Within r2SCAN+rVV10, the reaction Si-C + HF → Si-F + H-C of one molecule with one Si-C bond in hydrogenated amorphous silicon carbonitride (SiCN:H) with 39% H (modelled as Si36N22C28H54) (at one 1.92 Å bond picked for a low transition state, with the attacked Si bonded to 2 N and 2 C, and the leaving C to 1 H and 3 Si at angles of 93°, 102° and 146° to the bond, at the transition state) (remark: the glass is a bond-switching model) is found to have a q_Bader(attacked Si) of 2.89 e, an AIM charge on the departing carbon atom of -2.00 e, a partial charge (Bader) on the molecule's F of -0.78 e and an AIM charge on the hydrogen atom being transferred of 0.50 e.

Within r2SCAN+rVV10, the reaction N-AlMe(OiPr)* + H → N-Al(OiPr)(CH2)* + H2 (hydrogen abstraction by a radical; following N-H* + AlMe2(OiPr) → N-AlMe(OiPr)* + CH4; the grafted Al is bonded to one N and one NH2 of the surface) on AlN(10-10) surface terminated by one NH2 per top-layer Al and one H per top-layer N (0.93 nm² cell) (remark: not checked against measurements) is found to have an activation energy with respect to the adsorbed reactant of 0.32 eV, an E_TS relative to separated reactants of 0.04 eV and an E_a,rev (from adsorbed products) of 0.40 eV.

Within ωB97M-V//ωB97X-D3(BJ), the gas-phase dissociation AsCl2(NEt2)⁻ → AsCl2⁻ + NEt2 (remark: not checked against measurements; a ground state's spin is unsure) is found to have a dissociation energy (T = 0 K) of 2.11 eV.

(2,4-dimethylpentadienyl)(ethylcyclopentadienyl)ruthenium adsorbed on a full inhibitor layer of 3-hexyne (bound by hexyne → C6H9* + ½ H2; 2.8 per nm²), less one molecule per cell, on bare TiN(100) slab (1.78 nm² cell, gas at 10 Pa) was studied in transition-state theory on optB88-vdW//r2SCAN+rVV10 (remark: not checked against measurements; its electronic state is in doubt; with estimated vibrations), where its log10 of the fractional coverage of physisorbed or chemisorbed intact molecules in equilibrium with the gas at 250 °C, not counting reactions equals -4.5.

the silicon vacancy on the silicon-terminated (101) face of NiSi in the MnP structure (top atoms shifted to the lowest form found in the cut's own cell) was studied in r2SCAN + transition-state theory with r2SCAN vibrations (remark: this method missed its lab check on pure metals' adatoms; this form of the face wouldn't be stable in equilibrium), where its log10 of the surface-defect hopping diffusivity in cm²/s at 300 °C, parallel to [010] equals -5.6, its log10 of the surface diffusion coefficient for mass transport times layer thickness, δD_s in cm³/s, at 100 °C along [010] for the stoichiometric crystal equals -24.7, its log10 of the surface diffusion coefficient for mass transport times layer thickness, δD_s in cm³/s, at 300 °C along [010] for the stoichiometric crystal equals -20.4 and its log10 of the surface diffusion coefficient for mass transport times layer thickness, δD_s in cm³/s, at 400 °C along [010] for the stoichiometric crystal equals -19.2.

Within r2SCAN+rVV10, a slab model of the monoclinic ZrO2 (011) surface (P21/c, free-standing, 8 cation layers) (with 1 × (O replaced by 2 Cl) on each face per 38 Å² cell) (remark: not checked against measurements) is found to have a tensile (+) or compressive (−) surface stress along the cell's 5.13 Å axis of -1.55 N/m, a diagonal component of the surface stress tensor perpendicular to the 5.13 Å lattice vector (tension taken as positive) of 1.20 N/m and an absolute in-plane shear surface stress parallel to the 5.13 Å cell edge of 0.40 N/m.

Br_O in m-hafnium oxide (in its lowest form at each charge) was studied in r2SCAN (remark: not checked against measurements), where its defect relaxation volume for q = 0 equals 8.6 Å3.

A surface O atom (bonded to Si, and to Si of the adsorbate; 0.4 Å below the adsorbate-free surface's top heavy atom) beside the adsorbed product of the step O-SiH(NMe2)2* + H2O → O-SiH(NMe2)(OH)* + HNMe2 (earlier: SiH(NMe2)3 binds at O-H and loses NMe2 as HNMe2) on a-SiO2 (4.1 OH/nm²) (coverage 0.69 per nm²) was studied in r2SCAN on r2SCAN+rVV10 geometries (remark: one small patch, and a learned potential made the glass; the surface is metastable, as it has a lower form; the product may have lower forms), where its Bader effective charge of oxygen in the ground state equals -1.62 e and its Bader charge on core-ionised O, counting the hole's positive charge equals -0.91 e.

Within LAK, ScRuP (space group P-62m) (r2SCAN structure) is found to have an average Fermi velocity of 5.93 ×10⁵ m/s.

the tetragonal polymorph of Hf0.5Zr0.5O2 (P42/nmc) with 12.5% of its cation sites taken by Lu and 12.5% by Ta (stress-free, one quasi-random Hf12Zr12Lu4Ta4O64 cell) was studied in r2SCAN (remark: not checked against measurements), where its shortest pseudocubic lattice parameter equals 5.091 Å, its middle pseudocubic lattice parameter equals 5.102 Å and its long-axis lattice parameter of the pseudocubic cell equals 5.209 Å.

Within ωB97M-V/SMD//B3LYP-D4 with 12 explicit outer waters and a learned potential's vibrations, the aqueous conversion of [CoF(OH)(H2O)4] (octahedral, quartet) to [CoF(OH)(H2O)2] (tetrahedral, quartet) (balanced by liquid water) (remark: not checked against measurements; unsure by about 10 kJ/mol) is found to have a change in standard Gibbs free energy at 25 °C of 34.0 kJ/mol.

Within CCSD(T)//ωB97X-D3(BJ), the gas-phase dissociative electron attachment e⁻ + BH3(NMe3) → BH2(NMe3) + H⁻ (remark: not checked against measurements) is found to have a thermochemical reaction threshold ΔE(0 K) of 3.61 eV.

the reaction Al(N(CH3)2)(Me-amd)* → Al(Me-amd)* + N(CH3)2* on Al-terminated RuAl(100) (Me-amd: N,N'-dimethylacetamidinate) was studied in harmonic transition-state theory on RPBE//rev-vdW-DF2, where its log10 of the forward rate coefficient in s⁻¹ at 200 °C equals 5.4, its log10 of the forward rate coefficient in s⁻¹ at 300 °C equals 6.9, its log10 of the forward rate coefficient in s⁻¹ at 400 °C equals 8.0 and its log10 of the reverse rate constant in s⁻¹ at 300 °C, per site at unit coverages equals 9.4.

Co on Ga's site in zinc-blende GaAs (space group F-43m) (charge -1, 3 unpaired electrons, no free-carrier scattering) was studied in PBEsol (partly with r2SCAN force constants) + T-matrix and Boltzmann transport (remark: the same calculation in r2SCAN missed its lab check on dopants that give free carriers; the defect's scattering is probably a little low; leaves out scattering by the defect's spin or reorientation; the change in the bonds probably reaches beyond the atoms calculated), where its concentration of defects at which the phonon thermal conductivity at 300 K falls by 10% equals 8.8e+19 cm^-3.

Adsorbed Cl* on the (100) facet of Cu (copper) (space group Fm-3m) (unreconstructed, with the step along [011], on the vicinal (9 -1 1) surface with terraces 11.4 Å wide, one Cl per 7.6 Å of step, with Cl at the step, bonded to 2 Cu of the step's edge) was studied in PBEsol, where its z − z(unrelaxed step edge) equals 1.63 Å, its lateral offset from the unrelaxed step edge toward the lower terrace equals 0.70 Å and its nearest Cl–Cu separation equals 2.21 Å.

wurtzite GaN with 16.7% Be and 16.7% Si on the cation sublattice (stress-free, one quasi-random Ga32Be8Si8N48 cell, single domain) was studied in r2SCAN+rVV10, where its clamped-ion piezoelectric constant e33 equals -0.79 C/m², its internal-strain contribution to the piezoelectric constant e33 equals 1.43 C/m² and its elastic stiffness coefficient C33, clamped-ion contribution equals 511 GPa.